{"formula": "splitting of Si(OSiH₃)(CH₃)₂–OSiH₃ (a cluster mimicking low-k organosilica) at the Si–O bond by H₃PO₄ under aqueous conditions", "case": "microsolvated by 3 additional H2O, c(etchant) = 1 mol/L, direct path without an adduct", "xc": "LC-ωPBE-D3(BJ)/SMD//B3LYP-D4", "remark": "this method missed its lab check; the change with temperature is unreliable", "decadic logarithm of the Eyring–Polanyi rate per bond in s⁻¹ at 80 °C with etchant at 1 mol dm⁻³": -2.4, "decadic logarithm of the Eyring–Polanyi rate per bond in s⁻¹ at 160 °C with etchant at 1 mol dm⁻³": -1.6}
{"formula": "oxidative attack of H₂O₂ on the Si–Ge bond of the SiH(GeH₃)(OH)–GeH₃ cluster model of SiGe in water", "case": "3 extra explicit H2O, [etchant] = 1 M, multistep oxidation pathway", "xc": "ωB97M-V/C-PCM//B3LYP-D4", "remark": "this method missed its lab check; the change with temperature is unreliable; ωB97M-V's barriers for Ge and SiGe are far above those from measured etch rates", "decadic logarithm of the Eyring–Polanyi rate per bond in s⁻¹ at 80 °C with etchant at 1 mol dm⁻³": -1.7}
{"formula": "Sc-O bond breaking by F⁻(aq) in Sc₂O₃ modeled as a Sc(OH)F(H₂O)-OSc(OH)₂(H₂O) cluster", "case": "1 M etchant, 3 more waters treated explicitly, bond from the metal to the incoming group forms first", "xc": "ωB97M-V/C-PCM//B3LYP-D4", "remark": "this method missed its lab check; the change with temperature is unreliable; the metal has fewer neighbors than in many solids, so may react far more easily than its film; the metal may hold too few waters; ωB97M-V's barriers on metals are below measured ones; forms with a further bridge, which can be much lower, were left out", "decadic logarithm of the Eyring–Polanyi rate per bond in s⁻¹ at 80 °C with etchant at 1 mol dm⁻³": 3.2}
{"formula": "the aqueous cleavage of the Sn-O bond of Sn(OH)3-OSn(OH)3 (a cluster model of SnO2) by NH3", "case": "3 further explicit waters, etchant at 1 mol/L, a path on which the metal first binds the new group", "xc": "ωB97M-V/C-PCM//B3LYP-D4", "remark": "this method missed its lab check; the change with temperature is unreliable; the metal has fewer neighbors than in many solids, so may react far more easily than its film; the metal may hold too few waters; ωB97M-V's barriers on metals are below measured ones; forms with a further bridge, which can be much lower, were left out", "decadic logarithm of the Eyring–Polanyi rate per bond in s⁻¹ at 80 °C with etchant at 1 mol dm⁻³": 3.9}
{"formula": "the aqueous cleavage of the Si-Si bond of SiH-Si at a corner of a ten-atom cage cut from silicon and capped with H, as on a (111) face (a cluster model of silicon) by water", "case": "3 further explicit waters, in pure water, associative path", "xc": "r²SCAN-D4/SMD//B3LYP-D4", "remark": "this method missed its lab check; the change with temperature is unreliable", "log₁₀(k_TST/s⁻¹) per bond (pure H₂O, 80 °C)": -7.3, "log₁₀(k_TST/s⁻¹) per bond (pure H₂O, 160 °C)": -5.1}
{"formula": "Ge-Si bond breaking by F⁻(aq) in SiGe modeled as a Ge(GeH₃)(SiH₃)(OH)-SiH₃ cluster", "case": "microsolvated by 3 additional H2O, c(etchant) = 1 mol/L, direct path without an adduct", "xc": "ωB97M-V/C-PCM//B3LYP-D4", "remark": "this method missed its lab check; the change with temperature is unreliable; rough, as its top isn't a saddle; ωB97M-V's barriers for Ge and SiGe are far above those from measured etch rates", "decadic logarithm of the Eyring–Polanyi rate per bond in s⁻¹ at 80 °C with etchant at 1 mol dm⁻³": -9.2}
{"formula": "H₃O⁺-assisted Ge–O cleavage by aqueous HF in Ge(OH)₃-OSiH₃ (a cluster model of oxidized SiGe)", "case": "with 3 extra water molecules treated explicitly, 1 mol L⁻¹ preassembled etchant, via an associative pathway", "xc": "PBE0-D3(BJ)/SMD//B3LYP-D4", "remark": "this method missed its lab check; the change with temperature is unreliable", "common logarithm of the transition-state theory (TST) rate per bond per second with 1 molar pre-associated etchant at 80 °C": 5.0}
{"formula": "aqueous-phase reaction of F⁻ with SiH₂(OH)–OSiH₃ (HSQ cluster model) that breaks the Si–O bond", "case": "plus 3 explicit H2O, etchant conc. 1 M, proceeding associatively", "xc": "PBE0-D3(BJ)/SMD//B3LYP-D4", "remark": "this method missed its lab check; the change with temperature is unreliable; rough, as its top isn't a saddle", "decadic logarithm of the Eyring–Polanyi rate per bond in s⁻¹ at 80 °C with etchant at 1 mol dm⁻³": 2.7}